First-principles data

Task: estimate the MGGAC result for a Cl-for-Se substitution (site 1 of 2) in NaRhSe₂ (R3m, no. 160) (7.14% Cl doping).
Answer: calculated widest band gap in the vicinity of the Fermi level 1.215 eV and calculated energy separation between the highest filled and lowest empty states 0.000 eV

Task: estimate the PBEsol result for a Cl-for-O substitution in CmO₂ (Fm3̄m, no. 225) (1-in-16 replacement).
Answer: net spin magnetization integrated over the cell 49 μB and maximum local spin moment 5.826 μB

Q: What does r²SCAN+rVV10 give for SnGe₃ (R3̄, no. 148)?
A: The calculated electronic band gap is 0.00 eV.

Q: What does PBEsol give for Ni₁₂Sn₃Sb (P4/mmm, no. 123)?
A: The bulk modulus is 192 GPa.

Q: What does r2SCAN give for a (110) film of Pt3Cu (about 10 Å thick ({100} on the underlying cubic axes), with Ni for the outermost Pt)?
A: The density of states N(E) averaged over approximately E_F ± 0.2 eV is 0.856 states/eV per atom, the spin polarization near E_F is -45.93 % and the maximum local spin moment is 1.131 μB.

Task: estimate the PBEsol result for a neutral Ga-on-Ti antisite (14-fold site) in Ti6Ga2N (P4/mmm) (36-atom cell).
Answer: density of states N(E) averaged over approximately E_F ± 0.4 eV 1.022 states/eV per atom

Task: estimate the MS1 result for the (112̄0) surface plane of BeZnS₂ (Cm, no. 8) (slab thickness = 3.6 Å).
Answer: electron affinity (EA) 2.43 eV

Q: What does PBEsol give for Li₂AgI₃ (Cmc2₁, no. 36)?
A: The volume is 32.3 Å^3/atom.

Q: What does SCAN give for S substituting for O (site 2 of 3) in clinopyroxene MgGeO3 (C2/c) (1 in 24) (remark: doubtful: it includes the strain energy of another functional's geometry)?
A: The ΔE_sub is 3.91 eV.

Q: What does PBEsol give for a Tl-for-Sn substitution in Sn₂TiO₄ (P4₂/mbc, no. 135) (1-in-8 replacement)?
A: The ΔE_sub is 1.33 eV.

Q: What does PET-OMat-S+D3(BJ) (machine-learned potential) give for Cs3Ag3As2 (R-3m)?
A: The volume is 32.6 Å^3/atom.

Q: What does AM05 give for A15 W3Si (Pm-3n)?
A: The density of states N(E) averaged over approximately E_F ± 0.4 eV is 0.430 states/eV per atom.

Task: estimate the HSE06 result for the (101) surface plane of Ba₃Lu₂O₆ (I4/mmm, no. 139) (slab thickness = 12.6 Å).
Answer: calculated direct band gap 3.905 eV

Task: estimate the PBEsol result for a Cd-for-In substitution (8-fold site) in La₃Zn₈In₃ (C2/m, no. 12) (1-in-6 replacement).
Answer: density of states N(E) averaged over approximately E_F ± 0.4 eV 0.531 states/eV per atom

Task: estimate the mBEEF result for RbK₅As₂ (P3m1, no. 156).
Answer: calculated direct band gap 0.737 eV

Q: What does HSE06 give for Ni₄Au₂Ag₃ (C2/m, no. 12)?
A: The calculated electronic band gap is 0.00 eV.

Task: estimate the MACE-MPA-0 (machine-learned potential) result for a neutral missing S atom (site 1 of 4) in MgZn₇S₄Se₄ (P3m1, no. 156) (supercell size: 48 atoms, reference: pure elements).
Answer: E_form 3.91 eV

Task: estimate the PBEsol result for Sr2PdO4 (Pbam).
Answer: enthalpy of formation -1.88 eV per atom

Q: What does r2SCAN give for the (110) surface plane of Y₄HfN₅ (I4/m, no. 87) (slab thickness = 5.3 Å)?
A: The work function Φ is 2.35 eV.

Task: estimate the HSE06 result for the (001) surface plane of Rb₂TlBr₃ (Immm, no. 71) (slab thickness = 21.5 Å).
Answer: calculated electronic band gap 4.38 eV

Task: estimate the r²SCAN+rVV10 result for Zr4CoRu3Si4 (P-1).
Answer: density of states N(E) averaged over approximately E_F ± 0.4 eV 0.504 states/eV per atom and mixing energy relative to ZrCoSi and ZrRuSi in the Cmcm structure -0.142 meV atom⁻¹

Q: What does WC give for the (001) surface plane of Fe₄Zn₃ (I4/mmm, no. 139) (slab thickness = 10.0 Å) (remark: doubtful: it includes the strain energy of another functional's geometry)?
A: The specific surface energy is 1.65 J m-2.

Q: What does r²SCAN+SOC give for the (11-20) surface of ScAuIn (P-6m2) (9.3 Å film) (remark: doubtful: it includes the strain energy of another functional's geometry)?
A: The specific surface energy is 1.24 J m-2.

Q: What does TM give for marcasite-type ruthenium dinitride?
A: The density of states N(E) averaged over approximately E_F ± 0.2 eV is 0.343 states/eV per atom.